According to SevenNet-l3i5 (machine-learned potential), tetragonal intermetallic PdPtAgGa (I4/mmm, no. 139) has a Voigt–Reuss–Hill shear modulus of 29.73 GPa, a Hill-averaged Young's modulus of 83.44 GPa, a highest zone-center phonon frequency of the computed cell of 209.8 cm⁻¹, a ΔE_mix vs. P4/mmm Pt2AgGa and P4/mmm Pd2AgGa of -1.295 meV atom⁻¹, a Poisson's ratio (Hill) of 0.403 and a vL (polycrystal) of 3.835 km/s.
At the PET-OMat-S+D3(BJ) (machine-learned potential) level, triclinic ordered In0.5Ga0.25Al0.25Sb0.25As0.75 (P1, no. 1) shows a Voigt–Reuss–Hill shear modulus of 28.62 GPa, a Hill-averaged Young's modulus of 73.47 GPa, a highest zone-center phonon frequency of the computed cell of 344.8 cm⁻¹, a ΔE_mix vs. I-4 In2GaAlAs4 and I-4 In2GaAlSb4 of 10.62 meV atom⁻¹, a Poisson's ratio (Hill) of 0.284 and a hardness (Vickers, empirical estimate) of 4.322 GPa.
According to MACE-MPA-0+D3(BJ) (machine-learned potential), orthorhombic BaO4Br2 (Ccce, no. 68) has a Voigt–Reuss–Hill shear modulus of 14.60 GPa, a Hill-averaged Young's modulus of 36.41 GPa, a Poisson's ratio (Hill) of 0.247, a vL (polycrystal) of 3.231 km/s, an isotropic aggregate VS of 1.873 km/s and a ΘD (elastic) of 225.8 K.
According to MACE-MPA-0 (machine-learned potential), tetragonal lithium scandate (I-42d, no. 122) has a Voigt–Reuss–Hill shear modulus of 29.47 GPa, a Hill-averaged Young's modulus of 77.25 GPa, an elastic stiffness c11 of 81.04 GPa, an elastic stiffness c12 of 56.23 GPa, an elastic stiffness c13 of 58.19 GPa and an elastic stiffness c33 of 113.1 GPa.
According to PET-MAD-S 1.6 (machine-learned potential), cubic sodium gold telluride (NaAuTe) (F-43m, no. 216) has a Voigt–Reuss–Hill shear modulus of 19.09 GPa, a Hill-averaged Young's modulus of 49.61 GPa, an elastic stiffness c11 of 62.67 GPa, an elastic stiffness c12 of 30.55 GPa, an elastic stiffness c44 of 21.42 GPa and a Poisson's ratio (Hill) of 0.300.
According to MACE-MPA-0 (machine-learned potential), MoIrPt8 (P4/m) has a Voigt–Reuss–Hill shear modulus of 91.48 GPa, a Hill-averaged Young's modulus of 247.0 GPa, a highest zone-center phonon frequency of the computed cell of 170.9 cm⁻¹, a ΔE_mix vs. I4/m IrPt4 and I4/m MoPt4 of -17.68 meV atom⁻¹, a Poisson's ratio (Hill) of 0.350 and a vL (polycrystal) of 4.460 km/s.
According to PET-OMat-S (machine-learned potential), orthorhombic ordered Al0.5In1.5SbBi (Fmm2, no. 42) has a Voigt–Reuss–Hill shear modulus of 17.03 GPa, a Hill-averaged Young's modulus of 44.00 GPa, a highest zone-center phonon frequency of the computed cell of 268.6 cm⁻¹, a ΔE_mix vs. P-4m2 In2SbBi and P-4m2 Al2SbBi of 4.406 meV atom⁻¹, a Poisson's ratio (Hill) of 0.292 and a vL (polycrystal) of 3.145 km/s.
At the optPBE-vdW level, tetragonal KH4WNS4 (I-4, no. 82) shows a Voigt–Reuss–Hill shear modulus of 3.44 GPa, a Hill-averaged Young's modulus of 9.49 GPa, an elastic stiffness c11 of 16.30 GPa, an elastic stiffness c12 of 10.65 GPa and an elastic stiffness c13 of 9.44 GPa.
At the SevenNet-l3i5 (machine-learned potential) level, trigonal SrAlGaGe2O8 (P3, no. 143) shows a Voigt–Reuss–Hill shear modulus of 30.78 GPa, a Hill-averaged Young's modulus of 81.80 GPa, a highest zone-center phonon frequency of the computed cell of 995.9 cm⁻¹, a Poisson's ratio (Hill) of 0.329, a vL (polycrystal) of 5.643 km/s and an isotropic aggregate VS of 2.850 km/s.
At the MACE-MPA-0 (machine-learned potential) level, Zr3Ti3Ge2Sb (P-62m) shows a Voigt–Reuss–Hill shear modulus of 71.38 GPa, a Hill-averaged Young's modulus of 182.7 GPa, an elastic stiffness c11 of 228.8 GPa, an elastic stiffness c12 of 99.43 GPa, an elastic stiffness c13 of 101.8 GPa and an elastic stiffness c33 of 185.4 GPa.
According to PET-OMAD-S (machine-learned potential), orthorhombic ordered Ta0.5Nb1.5Au (Amm2, no. 38) has a Voigt–Reuss–Hill shear modulus of 48.31 GPa, a Hill-averaged Young's modulus of 133.0 GPa, a Poisson's ratio (Hill) of 0.377, a vL (polycrystal) of 4.213 km/s, an isotropic aggregate VS of 1.874 km/s and a ΘD (elastic) of 244.0 K.
According to PET-OMat-S (machine-learned potential), trigonal scandium vanadium phosphide (Sc3VP4) (P3m1, no. 156) has a Voigt–Reuss–Hill shear modulus of 63.42 GPa, a Hill-averaged Young's modulus of 157.7 GPa, an elastic stiffness c11 of 156.9 GPa, an elastic stiffness c12 of 58.16 GPa, an elastic stiffness c13 of 75.81 GPa and an elastic stiffness c33 of 199.1 GPa.
According to Stillinger-Weber (force field), rhombohedral cadmium mercury sulfide (CdHg6S7) (R3m, no. 160) has a Voigt–Reuss–Hill shear modulus of 26.31 GPa, a Hill-averaged Young's modulus of 69.84 GPa, an elastic stiffness c11 of 105.8 GPa, an elastic stiffness c12 of 49.76 GPa, an elastic stiffness c13 of 46.56 GPa and an elastic stiffness c33 of 109.9 GPa.
According to PET-MAD-S 1.6 (machine-learned potential), monoclinic SnGe2Si6C (Cm, no. 8) has a Voigt–Reuss–Hill shear modulus of 57.42 GPa, a Hill-averaged Young's modulus of 141.8 GPa, a highest zone-center phonon frequency of the computed cell of 623.4 cm⁻¹, a ΔE_mix vs. Cm Ge3Si6C and Cm Sn3Si6C of -35.33 meV atom⁻¹, a Poisson's ratio (Hill) of 0.235 and a hardness (Vickers, empirical estimate) of 8.670 GPa.
At the SevenNet-l3i5 (machine-learned potential) level, monoclinic magnesium vanadium selenide (MgV2Se4) (C2/m, no. 12) shows a Voigt–Reuss–Hill shear modulus of 31.06 GPa, a Hill-averaged Young's modulus of 78.08 GPa, a Poisson's ratio (Hill) of 0.257, a vL (polycrystal) of 4.193 km/s, an isotropic aggregate VS of 2.398 km/s and a ΘD (elastic) of 295.2 K.
At the PET-OMAD-S+D3(BJ) (machine-learned potential) level, W3MoO8 (Pmm2) shows a Voigt–Reuss–Hill shear modulus of 56.83 GPa, a Hill-averaged Young's modulus of 143.3 GPa, a highest zone-center phonon frequency of the computed cell of 706.2 cm⁻¹ and a Poisson's ratio (Hill) of 0.261.
According to MACE-MPA-0 (machine-learned potential), tetragonal intermetallic BaPt2Au4 (I4/mmm, no. 139) has a Voigt–Reuss–Hill shear modulus of 31.27 GPa, a Hill-averaged Young's modulus of 85.95 GPa, an elastic stiffness c11 of 143.5 GPa, an elastic stiffness c12 of 116.1 GPa, an elastic stiffness c13 of 76.01 GPa and an elastic stiffness c33 of 203.0 GPa.
At the MACE-MPA-0 (machine-learned potential) level, rhombohedral zinc scandium indium oxide (Zn2ScIn3O8) (R-3m, no. 166) shows a Voigt–Reuss–Hill shear modulus of 58.54 GPa, a Hill-averaged Young's modulus of 154.0 GPa, an elastic stiffness c11 of 227.3 GPa, an elastic stiffness c12 of 100.0 GPa, an elastic stiffness c13 of 92.49 GPa and an elastic stiffness c33 of 227.3 GPa.
At the SevenNet-l3i5+D3(BJ) (machine-learned potential) level, rhombohedral ordered Zn0.5Hg0.5SiO3 (R3, no. 146) shows a Voigt–Reuss–Hill shear modulus of 95.23 GPa, a Hill-averaged Young's modulus of 252.4 GPa, an elastic stiffness c11 of 450.0 GPa, an elastic stiffness c12 of 204.0 GPa, an elastic stiffness c13 of 129.2 GPa and an elastic stiffness c33 of 368.8 GPa.
According to PET-MAD-S 1.6 (machine-learned potential), CdZn3Se3Te (R3m) has a Voigt–Reuss–Hill shear modulus of 23.80 GPa, a Hill-averaged Young's modulus of 62.04 GPa, an elastic stiffness c11 of 88.18 GPa, an elastic stiffness c12 of 35.29 GPa, an elastic stiffness c13 of 31.51 GPa and an elastic stiffness c33 of 101.5 GPa.
At the GAM level, GaAl3P2Sb2 (R3m) shows a Voigt–Reuss–Hill shear modulus of 36.23 GPa, a Hill-averaged Young's modulus of 89.46 GPa, an elastic stiffness c11 of 105.1 GPa, an elastic stiffness c12 of 32.39 GPa, an elastic stiffness c13 of 26.12 GPa and an elastic stiffness c33 of 127.0 GPa.
At the PET-MAD-S 1.6 (machine-learned potential) level, tetragonal intermetallic V2AgCu (P4mm, no. 99) shows a Voigt–Reuss–Hill shear modulus of 50.70 GPa, a Hill-averaged Young's modulus of 136.5 GPa, an elastic stiffness c11 of 187.7 GPa, an elastic stiffness c12 of 145.8 GPa, an elastic stiffness c13 of 123.2 GPa and an elastic stiffness c33 of 177.3 GPa.
According to GGA-PBEsol, tetragonal CsZn4P2As (P4/mmm, no. 123) has a Voigt–Reuss–Hill shear modulus of 26.01 GPa, a Hill-averaged Young's modulus of 64.68 GPa, an elastic stiffness c11 of 107.8 GPa, an elastic stiffness c12 of 14.99 GPa, an elastic stiffness c13 of 21.51 GPa and an elastic stiffness c33 of 58.33 GPa.
According to Stillinger-Weber (force field), Cd4SSeTe2 (P3m1) has a Voigt–Reuss–Hill shear modulus of 25.12 GPa, a Hill-averaged Young's modulus of 64.20 GPa, an elastic stiffness c11 of 81.21 GPa, an elastic stiffness c12 of 31.86 GPa, an elastic stiffness c13 of 29.37 GPa and an elastic stiffness c33 of 90.29 GPa.